Calculations on monoclinic HfO2 (P21/c) alloyed with Ti at 6.25% of the metal sites (clamped to the polar phase's (001) plane at -3% biaxial strain, in its own lowest orientation, one quasi-random Hf30Ti2O64 cell) with r2SCAN+rVV10 yield a mean Bader charge of Ti of 2.35 e, a mean Bader charge of Hf of 2.71 e and a mean Bader charge of O of -1.34 e.